DFT results

We ran r²SCAN on HSE06 geometries on a Pd_Si center in diamond cubic silicon (space group Fd-3m, No. 227) (charge -1, spin 1/2, about C1 symmetry, nucleus: Si with 4 Si at 2.35 to 2.36 Å, 5.97 Å from the atom with the most spin) (remark: not the lowest state that a search found; the ground state is unsure) and found that its Voronoi spin population of the atom is 0.035 electrons.